At the DFT-r2SCAN level, Ba1 Ge4 Mg1 [#191] shows a ρ_calc of 5.35 g/cm^3, an energy relative to competing phases of 168 meV atom⁻¹, a cohesion energy of 3.45 eV/atom and a DOS(E_F) of 0.36 per eV per atom.
At the r²SCAN+rVV10 level, PtTe [R-3m] shows an α_sol (flat surface) of 37 %.